{"formula": "monoclinic K3Pr2TmTe6", "sg": "#12", "xc": "r2SCAN+rVV10", "distance between the nearest thulium and tellurium atoms [Å]": 3.07, "distance between the nearest praseodymium and tellurium atoms [Å]": 3.20, "distance between the nearest potassium and tellurium atoms [Å]": 3.46}
{"formula": "Ba3Pd3Ga", "sg": "C2/m", "xc": "DFT-r2SCAN", "distance between the nearest palladium and gallium atoms [Å]": 2.51, "smallest palladium–palladium separation d_min [Å]": 2.85, "distance between the nearest barium and palladium atoms [Å]": 3.10}
{"formula": "tetragonal V2Rh9Zn", "sg": "#123", "xc": "DFT-r2SCAN", "distance between the nearest vanadium and rhodium atoms [Å]": 2.58, "smallest rhodium–rhodium separation d_min [Å]": 2.65, "distance between the nearest rhodium and zinc atoms [Å]": 2.67}
{"formula": "monoclinic TlHgPF6", "sg": "#8", "xc": "r2SCAN+rVV10", "distance between the nearest phosphorus and fluorine atoms [Å]": 1.61, "distance between the nearest mercury and fluorine atoms [Å]": 2.99, "distance between the nearest thallium and fluorine atoms [Å]": 3.00}
{"formula": "RbTaOBr2Cl2", "sg": "C2", "xc": "r2SCAN+rVV10", "distance between the nearest tantalum and oxygen atoms [Å]": 1.82, "distance between the nearest tantalum and chlorine atoms [Å]": 2.40, "distance between the nearest tantalum and bromine atoms [Å]": 2.54, "distance between the nearest rubidium and chlorine atoms [Å]": 3.31}
{"formula": "RbFe2Te3", "sg": "Cmcm", "xc": "r2SCAN+rVV10", "distance between the nearest iron and tellurium atoms [Å]": 2.55, "distance between the nearest rubidium and tellurium atoms [Å]": 3.77}
{"formula": "trigonal RbTlMgBr6", "sg": "#149", "xc": "r2SCAN+rVV10", "distance between the nearest magnesium and bromine atoms [Å]": 2.67, "distance between the nearest thallium and bromine atoms [Å]": 2.76, "distance between the nearest rubidium and bromine atoms [Å]": 3.37}
{"formula": "trigonal KYMgBr6", "sg": "#163", "xc": "r2SCAN+rVV10", "distance between the nearest magnesium and bromine atoms [Å]": 2.68, "distance between the nearest yttrium and bromine atoms [Å]": 2.79, "distance between the nearest potassium and bromine atoms [Å]": 3.22}
{"formula": "ZrGa2", "sg": "Cmmm", "xc": "DFT-r2SCAN", "smallest gallium–gallium separation d_min [Å]": 2.71, "distance between the nearest zirconium and gallium atoms [Å]": 2.77}
{"formula": "CdGa2SeS3", "sg": "P1", "xc": "DFT-r2SCAN", "distance between the nearest gallium and sulfur atoms [Å]": 2.28, "distance between the nearest gallium and selenium atoms [Å]": 2.41, "distance between the nearest cadmium and sulfur atoms [Å]": 2.54}
{"formula": "tetragonal Sc2NiIr3Si4", "sg": "#115", "xc": "DFT-r2SCAN", "distance between the nearest iridium and silicon atoms [Å]": 2.33, "distance between the nearest nickel and silicon atoms [Å]": 2.36, "distance between the nearest scandium and silicon atoms [Å]": 2.97}
{"formula": "V2MoFe", "sg": "Fm-3m", "xc": "DFT-r2SCAN", "distance between the nearest vanadium and iron atoms [Å]": 2.60, "distance between the nearest vanadium and molybdenum atoms [Å]": 2.60}
{"formula": "orthorhombic RbPaSnS4", "sg": "#74", "xc": "r2SCAN+rVV10", "distance between the nearest protactinium and sulfur atoms [Å]": 2.57, "distance between the nearest tin and sulfur atoms [Å]": 2.85, "distance between the nearest rubidium and sulfur atoms [Å]": 3.13}
{"formula": "monoclinic RbHgMnCl5", "sg": "#15", "xc": "r2SCAN+U+rVV10", "distance between the nearest manganese and chlorine atoms [Å]": 2.36, "distance between the nearest mercury and chlorine atoms [Å]": 2.50, "distance between the nearest rubidium and chlorine atoms [Å]": 3.20}
{"formula": "NiPa4O10", "sg": "P-1", "xc": "r2SCAN+U", "distance between the nearest protactinium and oxygen atoms [Å]": 2.23, "distance between the nearest nickel and oxygen atoms [Å]": 2.25}
{"formula": "SrPd6Ga12", "sg": "R-3m", "xc": "DFT-r2SCAN", "smallest gallium–gallium separation d_min [Å]": 2.49, "distance between the nearest palladium and gallium atoms [Å]": 2.50, "distance between the nearest strontium and gallium atoms [Å]": 3.28}
{"formula": "ZrMnRh2", "sg": "Fm-3m", "xc": "DFT-r2SCAN", "distance between the nearest manganese and rhodium atoms [Å]": 2.74, "distance between the nearest zirconium and rhodium atoms [Å]": 2.74}
{"formula": "tetragonal PrZn2Al2", "sg": "#139", "xc": "DFT-r2SCAN", "smallest zinc–zinc separation d_min [Å]": 2.44, "distance between the nearest zinc and aluminum atoms [Å]": 2.58, "distance between the nearest praseodymium and zinc atoms [Å]": 3.21}
{"formula": "monoclinic MnFe", "sg": "#12", "xc": "DFT-r2SCAN", "smallest iron–iron separation d_min [Å]": 2.42, "smallest manganese–manganese separation d_min [Å]": 2.48}
{"formula": "tetragonal Ta4Ru5Ga", "sg": "#123", "xc": "DFT-r2SCAN", "distance between the nearest ruthenium and gallium atoms [Å]": 2.65, "distance between the nearest tantalum and ruthenium atoms [Å]": 2.67}
{"formula": "Cu3Ag", "sg": "C2/m", "xc": "DFT-r2SCAN", "smallest copper–copper separation d_min [Å]": 2.49, "distance between the nearest copper and silver atoms [Å]": 2.65}
{"formula": "tetragonal Hf2TaIn", "sg": "#123", "xc": "DFT-r2SCAN", "distance between the nearest hafnium and tantalum atoms [Å]": 2.94, "distance between the nearest hafnium and indium atoms [Å]": 3.07}
{"formula": "tetragonal ScAlGe2", "sg": "#139", "xc": "DFT-r2SCAN", "distance between the nearest aluminum and germanium atoms [Å]": 2.67, "smallest germanium–germanium separation d_min [Å]": 2.77, "distance between the nearest scandium and germanium atoms [Å]": 2.85}
{"formula": "monoclinic Hg2Tl6Se2S", "sg": "#12", "xc": "r2SCAN+rVV10", "distance between the nearest thallium and sulfur atoms [Å]": 2.90, "distance between the nearest thallium and selenium atoms [Å]": 3.02, "distance between the nearest mercury and thallium atoms [Å]": 3.16}
{"formula": "CsKAs2P", "sg": "Fmmm", "xc": "r2SCAN+rVV10", "distance between the nearest arsenic and phosphorus atoms [Å]": 2.27, "distance between the nearest potassium and phosphorus atoms [Å]": 3.40, "distance between the nearest cesium and phosphorus atoms [Å]": 3.70}
{"formula": "KLaZnS3", "sg": "Pnma", "xc": "DFT-r2SCAN", "distance between the nearest zinc and sulfur atoms [Å]": 2.30, "distance between the nearest lanthanum and sulfur atoms [Å]": 2.89, "distance between the nearest potassium and sulfur atoms [Å]": 3.19}
{"formula": "orthorhombic SrPtGeSi", "sg": "#63", "xc": "DFT-r2SCAN", "distance between the nearest platinum and silicon atoms [Å]": 2.43, "distance between the nearest platinum and germanium atoms [Å]": 2.53, "distance between the nearest strontium and silicon atoms [Å]": 3.27}
{"formula": "monoclinic KMoO3(IO3)", "sg": "#14", "xc": "DFT-r2SCAN", "distance between the nearest molybdenum and oxygen atoms [Å]": 1.71, "distance between the nearest iodine and oxygen atoms [Å]": 1.78, "distance between the nearest potassium and oxygen atoms [Å]": 2.77}
{"formula": "monoclinic Li2Cd2TeO6", "sg": "#12", "xc": "DFT-r2SCAN", "distance between the nearest tellurium and oxygen atoms [Å]": 1.93, "distance between the nearest lithium and oxygen atoms [Å]": 2.03, "distance between the nearest cadmium and oxygen atoms [Å]": 2.31}
{"formula": "triclinic C22H26Cd2N8O18", "sg": "#2", "xc": "r2SCAN+rVV10", "distance between the nearest cadmium and oxygen atoms [Å]": 2.29}
{"formula": "monoclinic C15H12N2O2", "sg": "#4", "xc": "r2SCAN+rVV10", "distance between the nearest carbon and hydrogen atoms [Å]": 1.08, "distance between the nearest carbon and oxygen atoms [Å]": 1.22, "distance between the nearest carbon and nitrogen atoms [Å]": 1.33, "smallest carbon–carbon separation d_min [Å]": 1.37, "smallest nitrogen–nitrogen separation d_min [Å]": 1.37}
{"formula": "monoclinic Li3Hg2PtO6", "sg": "#12", "xc": "DFT-r2SCAN", "distance between the nearest platinum and oxygen atoms [Å]": 1.98, "distance between the nearest lithium and oxygen atoms [Å]": 1.99, "distance between the nearest mercury and oxygen atoms [Å]": 2.37}